Calculated properties

* MgZr2H6 (P-3m1), spin-orbit: if heavy: phonons alone in r2SCAN, at 300 K phonon-limited resistivity at 300 K in r2SCAN, with any correction for spin-orbit coupling 25.13 μΩ cm, mean free path of electrons at 300 K in r2SCAN, with any correction for spin-orbit coupling 13.2 nm
* Mg2NbO2F3 (No. 10): r2SCAN shear modulus 83 GPa, Young's modulus 204 GPa